Computed values

| crystal | functional | remark | thermodynamic threshold energy at 0 K [eV] |
|---|---|---|---|
| reaction SnH3(NiPr2)(g) + e⁻ → SnH2(NiPr2)⁺(g) + H(g) + 2e⁻ | r2SCAN-D4//ωB97X-D3(BJ) | not checked against measurements | 9.24 |